| crystal | symmetry | case | functional | remark | result |
|---|---|---|---|---|---|
| Co2FePb | Fm-3m | - | HSE06 hybrid DFT | - | density of states N(E) averaged over approximately EF ± 0.2 eV 0.384 states/eV per atom; spin polarization near EF -42.52 %; Voigt–Reuss–Hill shear modulus 56.02 GPa; polycrystalline Young's modulus (Hill) 139.9 GPa; C11 151.0 GPa; C12 63.52 GPa |
| RbCO3 | R-3c | -3.6% biaxial strain in the (11-20) plane, other dimensions held | DFT-LDA | doubtful: the average over energy may be far from the value at the Fermi level itself, and can even change the other way | density of states N(E) averaged over approximately EF ± 0.2 eV 1.086 states/eV per atom |